First-principles data

According to r2SCAN, Ca15CrS16 (I4/mmm) (remark: the magnetic order is undecided) has a largest atomic moment of 3.60 μB, a magnetisation of 0.06 T and a lead of parallel spins over the best other order of 0.0 meV per magnetic atom.